DFT results

FrCs3H4O4 in P1, P1 order with 45% unlike pairs
functional: HSE06
energy relative to the P1 order with 50% unlike pairs: -0.238 meV/atom

ZnIn<sub>3</sub>AsSe<sub>4</sub> in P1, 39% unlike-species pairs, P1 ordering
functional: LAK
remark: doubtful: it includes the strain energy of another functional's geometry
energy relative to the P1 order with 50% unlike pairs: 9.925 meV/atom

ZnIn<sub>3</sub>AsTe<sub>4</sub> in P1, 44% unlike-species pairs, P1 ordering
functional: HSE06
energy relative to the P1 order with 50% unlike pairs: 3.921 meV/atom

Fe<sub>4</sub>As<sub>3</sub>PSe<sub>4</sub> in P1, 40% unlike-species pairs, P1 ordering
functional: HSE06
energy relative to the P1 order with 50% unlike pairs: -1.029 meV/atom

Cu<sub>3</sub>AgAl<sub>3</sub> in R3
functional: LDA
remark: doubtful: it includes the strain energy of another functional's geometry
energy relative to the P1 order with 50% unlike pairs: 11.00 meV/atom

ZnGa<sub>2</sub>SeTe<sub>3</sub> in P1, 42% unlike-species pairs, P1 ordering
functional: HSE06
energy relative to the P1 order with 50% unlike pairs: 3.760 meV/atom